Calculated properties

Bi substituting for Se (next to 4 Zn) in HgSe₂Te₄Zn₅ (space group P3) (25% Bi) was studied in r²SCAN, where its a-axis lattice constant equals 7.411 Å, its lattice constant c equals 7.127 Å, its mean dopant–neighbour distance over the 4 closest atoms equals 2.664 Å and its ΔV/V (per-atom volumes) equals 2.332 %.

Within r²SCAN, Sc substituting for Ti in D019 InTi₃ (space group P6₃/mmc) (1 in 18) is found to have an a-axis lattice constant of 5.926 Å, a lattice constant c of 4.794 Å, a mean dopant–neighbour distance over the 12 closest atoms of 2.992 Å and a ΔV/V (per-atom volumes) of 1.435 %.

Ag substituting for Cu (site 1 of 2) in BeCu₂SnTe₄ (space group I4̄) (1 in 8) was studied in r²SCAN, where its a-axis lattice constant equals 6.065 Å, its lattice constant c equals 11.94 Å, its mean dopant–neighbour distance over the 4 closest atoms equals 2.744 Å and its ΔV/V (per-atom volumes) equals 1.432 %.

Within PBEsol, Sc substituting for Gd in hexagonal gadolinium oxide (space group P3̄m1) (1 in 12) is found to have an a-axis lattice constant of 3.679 Å, a lattice constant c of 5.831 Å, a mean dopant–neighbour distance over the 7 closest atoms of 2.353 Å and a ΔV/V (per-atom volumes) of -1.297 %.